Computed values

| Crystal | Symmetry | Case | Functional | Remark | Surface energy [J/m²] |
|---|---|---|---|---|---|
| rhombohedral CdCN2 (cadmium carbodiimide) | R-3m, #166 | (11-20) slab, 5.3 Å film | sX-LDA | doubtful: it includes the strain energy of another functional's geometry | 0.7 |
| tetragonal Ga2AgPt2 (101) surface | P4/mbm, #127 | 10.5 Å film | HSE06 | doubtful: it includes the strain energy of another functional's geometry | 1.4 |
| rhombohedral GaZnAg2Ca4 (11-20) surface | R-3m, #166 | 5.1 Å film | GAM | doubtful: it includes the strain energy of another functional's geometry | 0.7 |
| monoclinic Ca4O3F2 (001) surface | C2/m, #12 | 14.3 Å film | SevenNet-0+D3(BJ) (machine-learned potential) | - | 0.6 |
| trigonal OsCrKO6 (11-20) surface | P312, #149 | 7.6 Å film | PBEsol | not the ground state | -0.1 |
| monoclinic Al3InP3As (010) surface | Cm, #8 | 9.9 Å film | r2SCAN | - | 0.9 |
| orthorhombic LiRb2As (010) surface | Cmcm, #63 | 20.5 Å film | r2SCAN | doubtful: it includes the strain energy of another functional's geometry | 0.6 |
| rhombohedral NbHf2TiC4 (11-20) surface | R3m, #160 | 6.4 Å film | r2SCAN | - | 3.6 |
| tetragonal SnLaSe (100) surface | P4/nmm, #129 | 8.4 Å film | LDA | doubtful: it includes the strain energy of another functional's geometry | 0.9 |
| monoclinic PbMgSe2 (100) surface | C2/m, #12 | 10.1 Å film | r2SCAN | - | 0.7 |
| orthorhombic Al2NP (110) surface | Pmc21, #26 | 6.0 Å film | LDA | doubtful: it includes the strain energy of another functional's geometry | 1.0 |
| cubic GaZnScCa (110) surface | F-43m, #216 | 9.7 Å film | r2SCAN+SOC | doubtful: it includes the strain energy of another functional's geometry | 1.0 |